Computed values

- β-Si3N4(0001) with 6.0 Si-H and 6.0 NH per nm², surface Si atom (bonded to H and 3 N; 0.1 Å below the surface's top heavy atom; one of 9 alike): r²SCAN ΔSCF on r²SCAN+rVV10 geometries (remark: its lab check passed, but had no case like this) Si 2p3/2 core-electron binding energy (CEBE) relative to vacuum after calibration to a single measured line 105.55 eV, XPS chemical shift of Si 2p3/2 from the substrate component -0.07 eV, initial-state contribution to the substrate-referenced silicon 2p3/2 binding-energy shift -0.29 eV, final-state term of ΔEB(Si 2p3/2) relative to the substrate peak 0.22 eV
- NH2/H-terminated Si(100)-(2×1) (one of each per dimer, all NH2 on the same side of the dimer row), surface Si atom (bonded to 3 Si, and to F of the adsorbate; 2.9 Å below the adsorbate-free surface's top heavy atom; one of 2 alike) beside reacted ClF3 (split into Cl (on Si) and 3 × F (on Si)), 0.85 nm⁻² coverage: r²SCAN ΔSCF on r²SCAN+rVV10 geometries (remark: other products may be lower) silicon 2p3/2 ionisation energy referred to the adsorbate-free surface's vacuum level after calibration against a single measured line 104.28 eV, XPS chemical shift of Si 2p3/2 from the substrate component 1.03 eV, initial-state contribution to the substrate-referenced silicon 2p3/2 binding-energy shift 0.63 eV, final-state term of ΔEB(Si 2p3/2) relative to the substrate peak 0.40 eV
- dehydrated amorphous SiO2 with strained, exposed Si sites and 1.4 free OH/nm², surface Si atom (bonded to 3 O, and to O of the adsorbate; 1.5 Å below the adsorbate-free surface's top heavy atom) beside reacted hexafluoroacetylacetone (enol) (split into C5HF6O2 (on Si) and H (on O)), 0.69 nm⁻² coverage: PBEsol ΔSCF on r²SCAN+rVV10 geometries (remark: its lab check passed, but had no case like this; one small patch, and a learned potential made the glass; the surface is metastable, as it has a lower form; other products may be lower) silicon 2p3/2 ionisation energy referred to the adsorbate-free surface's vacuum level after calibration against a single measured line 108.99 eV, XPS chemical shift of Si 2p3/2 from the substrate component 0.41 eV
- bare NiSi(010), in the setting Pnma, whose b is the shortest axis, surface Si atom (bonded to 4 Ni and Si, and to Cl and Ta of the adsorbate; level with the adsorbate-free surface's top heavy atom) beside intact adsorbed TaCl5, coverage 0.89 per nm²: r²SCAN ΔSCF on r²SCAN+rVV10 geometries (remark: its lab check passed, but had no case like this; the thin slab distorts; the surface is metastable, as it has a lower form; at best metastable, as a reacted form is lower) Fermi-referenced Si 2p3/2 XPS binding energy calibrated to a single measured peak 100.24 eV, XPS chemical shift of Si 2p3/2 from the substrate component 0.67 eV, initial-state contribution to the substrate-referenced silicon 2p3/2 binding-energy shift 0.59 eV, final-state term of ΔEB(Si 2p3/2) relative to the substrate peak 0.08 eV
- Si-terminated bare CoSi2(111) surface (outermost trilayer Si-Co-Si), surface Si atom (bonded to 3 Co and 3 Si, and to N of the adsorbate; 0.1 Å below the adsorbate-free surface's top heavy atom) beside intact adsorbed N2H4, 0.91 nm⁻² coverage: PBEsol ΔSCF on r²SCAN+rVV10 geometries (remark: its lab check passed, but had no case like this) Fermi-referenced Si 2p3/2 XPS binding energy calibrated to a single measured peak 99.60 eV, XPS chemical shift of Si 2p3/2 from the substrate component 0.02 eV
- clean (001)-oriented C54 TiSi2 surface, Si atom (bonded to 4 F, and to Si of the surface) of intact adsorbed SiF4, 0.64 nm⁻² coverage: r²SCAN ΔSCF on r²SCAN+rVV10 geometries (remark: its lab check passed, but had no case like this; the thin slab distorts; the surface is metastable, as it has a lower form; a bond of the surface opens) Fermi-referenced Si 2p3/2 XPS binding energy calibrated to a single measured peak 102.87 eV, XPS chemical shift of Si 2p3/2 from the substrate component 3.89 eV, initial-state contribution to the substrate-referenced silicon 2p3/2 binding-energy shift 2.51 eV, final-state term of ΔEB(Si 2p3/2) relative to the substrate peak 1.38 eV